DFT results

Within r2SCAN, K2TaSbO6 (P4/mmm) (remark: doubtful) is found to have a hole effective mass mh* harmonically averaged over directions of 1.223 mₑ.

Within r2SCAN+rVV10, Al3PAs2 (Imm2, #44) is found to have a hole effective mass mh* harmonically averaged over directions of 0.300 mₑ, a Hill-averaged shear modulus GH of 46.75 GPa, a Hill Young's modulus EH of 117.9 GPa, a polycrystalline Poisson's ratio ν (Hill average) of 0.261 and a Vickers hardness HV from an empirical formula of 7.060 GPa.

ZnKF3 (Pm-3m, #221) (using the KCdF3 cell parameters) was studied in PBEsol (remark: doubtful), where its hole effective mass mh* harmonically averaged over directions equals 1.534 mₑ.

LaKAsCl (R3m, #160) was studied in PBEsol (remark: doubtful), where its hole effective mass mh* harmonically averaged over directions equals 2.718 mₑ.

Within PBE, Mo2VTaO11 (R3m, #160) (remark: doubtful) is found to have a hole effective mass mh* harmonically averaged over directions of 2.593 mₑ.

SnGeSi2O8 (P1, #1) (-2.4% biaxial strain parallel to (001)) was studied in PW91, where its hole effective mass mh* harmonically averaged over directions equals 3.111 mₑ.

Within PBEsol, perovskite CdCsF3 (+1% biaxial strain parallel to (111)) (remark: doubtful) is found to have a hole effective mass mh* harmonically averaged over directions of 1.028 mₑ.

Within optB88-vdW, CaMgCd2Cl8 (P2/m) (remark: doubtful) is found to have a hole effective mass mh* harmonically averaged over directions of 1.364 mₑ.

Within PBEsol, SnHfSr2O6 (I4/m, #87) (remark: doubtful) is found to have a hole effective mass mh* harmonically averaged over directions of 2.093 mₑ.

As measured, CrF3 (R-3c) has an ordered moment of 3 μB (for Cr, 4.2 K). Within PBE, CrF3 (R-3c, #167) is found to have a hole effective mass mh* harmonically averaged over directions of 3.433 mₑ and a maximum local spin moment of 2.828 Bohr magnetons.

MoWSe2Te2 (Cm, #8) was studied in GLLB-SC (remark: doubtful), where its hole effective mass mh* harmonically averaged over directions equals 1.576 mₑ.

Within PW91, TaLaBa2O6 (R-3, #148) (remark: doubtful) is found to have a hole effective mass mh* harmonically averaged over directions of 2.111 mₑ.